DFT results

Within harmonic transition-state theory on rev-vdW-DF2, the reaction Mo(CH2CHCH2)Cp(CO)2* → Mo(CH2CHCH2)Cp(CO)* + CO* on Mo(321) precovered with 1.8 (Cp) per nm² (1.67 nm² cell) (remark: this method missed its lab check on clean surfaces' barriers; may be too fast, as any rise to the separated fragments isn't counted) is found to have a log10 of the reaction probability per collision from the gas (300 °C, if the layer doesn't block it) of 0.0.
Within HSE06 on r²SCAN+rVV10 geometries, tetragonal (P42/nmc) ZrO2:Sc with Sc at a cation-site fraction of 12.5% and compensating V_O at an O-site fraction of 3.12% (clamped to the polar phase's (001) plane at +2% biaxial strain, in its own lowest orientation, one quasi-random Zr28Sc4O62 cell) (remark: not checked against measurements; the tetragonal cell is distorted, and is tetragonal only on average) is found to have a calculated band gap (counting any defect levels) of 5.36 eV.
Al(CH3)2Cl adsorbed on Al/Ir-terminated IrAl(110) precovered with 9.8 F per nm² (1.02 nm² cell) was studied in rev-vdW-DF2 (remark: the surface itself rearranges; the layer rearranges into a higher form than its reference, and a lower one may exist; an adsorbed state may be short-lived; it may split as it lands; the layer has a lower arrangement that the search missed; the search may have missed a lower arrangement of the layer; may include a further rebuilding of the surface), where its longest Al-C bond length within the adsorbate equals 2.44 Å and its Al-Cl bond length within the adsorbate equals 2.67 Å.
the reactant complex of the gas-phase protolysis WHCp2I + HI → WCp2I2 + H2 (singlet) was studied in ωB97M-V//ωB97X-D3(BJ) (remark: not checked against measurements), where its enthalpy at 298 K relative to the separated reactants equals -20.2 kJ/mol.
Within rev-vdW-DF2, an ordered monolayer of the alkyne C8H6 (R-C≡CH → RCC* + ½ H2, R = phenyl) on clean Cu(100) (5.26 molecules per nm², 2 per cell) (remark: this kind of calculation missed its lab check; such changes were mostly too negative) is found to have a change in work function on coating of -1.66 eV.
Within DFT-r2SCAN, the (Ga_Hf + W_Hf) complex in HfZrO4 (hafnium zirconate) (Pc, No. 7) (an ordered alloy, in its lowest form at each charge) (remark: not checked against measurements) is found to have a relaxation volume (charge +1, Fermi level at the valence band top) of -5.4 Å³, a relaxation volume (charge +1, Fermi level at the conduction band bottom) of -3.3 Å³, a slope of the formation energy with tensile biaxial strain in the (001) plane (charge +1, Fermi level at the valence band top) of 57 meV/% and a slope of the formation energy with tensile strain under uniaxial stress along [100] (charge +1, Fermi level at the valence band top) of -45 meV/%.
a Si vacancy with added H near the interface of Si3N4 on Si(001) (3.8 Å into the Si from interface 1) was studied in DFT-HSE06 (remark: one site in one model; the defect moves or rebonds away from this site; includes a wider rearrangement of the stack; the carrier is trapped on other atoms nearby; the passivant doesn't stay bonded at the defect; not checked against measurements), where its passivation reaction energy (negative if exothermic) exchanging atoms with H2 molecules (Fermi level at mid-gap of Si) equals -0.31 eV.
Within r²SCAN-D4/SMD//B3LYP-D4, Sn–O bond cleavage in Sn(OH)3-OSn(OH)2CH3 (tin-oxo photoresist cluster model) by H3PO4 in aqueous solution (3 further explicit waters, etchant at 1 mol/L, a path on which the metal first binds the new group) (remark: this method missed its lab check; no saddle was found, so a constrained structure stands in for it; includes the metal's uptake of water; the metal may hold too few waters; forms with a further bridge, which can be much lower, were left out) is found to have a Gibbs energy of the second transition state relative to the separated reactants (Sn-O breaks, 25 °C) of -57.4 kJ/mol.
α-Ga2O3 (R-3c) with Cl on 1.04% of the O sites (6.5×10²⁰ cm⁻³) (periodic array of neutral dopants, at the undoped r2SCAN lattice, site symmetry 2) was studied in DFT-r2SCAN (remark: not checked against measurements), where its mean nearest-neighbor distance of Cl equals 2.291 Å, its shortest nearest-neighbor distance of Cl equals 2.212 Å, its longest nearest-neighbor distance of Cl equals 2.370 Å, its displacement of Cl from the lattice site equals 0.16 Å and its mean nearest-neighbor distance of the replaced atom in the undoped host equals 1.999 Å.
Y_Co in CoSi2 (cobalt disilicide) (Fm-3m, No. 225) (rich limits set by the pure elements or spontaneous vacancies, ignoring other compounds) was studied in PBEsol on r²SCAN geometries (remark: not checked against measurements), where its solution energy (Co-rich, Y from bulk Y) equals 4.06 eV and its solution energy (Si-rich, Y from bulk Y) equals 2.32 eV.
An O atom (bonded to 3 Ga; 2.79 Å from the defect) at an O vacancy (charge 0; the missing O was bonded to 3 Ga and 1 Zn; nearest metals Ga at 1.4 Å, Ga at 1.8 Å, Zn at 2.6 Å, Ga at 2.8 Å and Ga at 3.5 Å) in amorphous Ga-Zn oxide (Ga:Zn = 5:1) was studied in LAK on r²SCAN geometries (remark: such values missed their lab check; a learned potential made the glass; includes a lasting rearrangement of the glass), where its quadrupole coupling C_Q of ¹⁷O equals 5.83 MHz.
Within RPBE-D3//r²SCAN+rVV10, HCHO adsorbed on bare monoclinic ZrO2(-111) (coverage 0.75 per nm², intact) (remark: a bond of the surface opens) is found to have an adsorption energy (negative if bound) of -1.38 eV.
Within DFT-r2SCAN, an O atom (bonded to 4 In at 2.21 to 2.25 Å) in glassy In2O3 (defect-free, quenched sample 7) (remark: such values missed their lab check; a learned potential made the glass) is found to have a quadrupole coupling C_Q of ¹⁷O of 2.28 MHz and a field-gradient asymmetry η of 0.32.
Within collision-limit rate theory on ωB97M-V//ωB97X-D3(BJ), the gas-phase ligand exchange WOF4 + AlI3 → WOF3I + AlFI2 (remark: not checked against measurements; no saddle was found, and the real rate may be far lower) is found to have a log10 of an upper bound on the reaction probability per collision (100 °C, high-pressure limit) of -0.2, a log10 of an upper bound on the reaction probability per collision (200 °C, high-pressure limit) of -0.1, a log10 of an upper bound on the reaction probability per collision (300 °C, high-pressure limit) of -0.1 and a log10 of an upper bound on the reaction probability per collision (400 °C, high-pressure limit) of -0.1.
Ag_i in BiSbTe3 (P2/m, No. 10) (an ordered alloy) was studied in r²SCAN+rVV10, where its Bader charge of the Ag atom (defect charge +1) equals 0.21 e.
Within TASK, near-interface oxygen vacancy in a-La2O3/a-SiO2 (0.1 Å into the amorphous SiO2 from interface 2, at a site bonded to 2 La + 1 Si) (remark: one site in one model; a nearby site is lower; a lower state of another sort isn't counted; includes a wider rearrangement of the stack; not converged with the cell's size; the same calculation in HSE06 missed its lab check) is found to have an effective correlation energy U (charge +1) of -0.89 eV.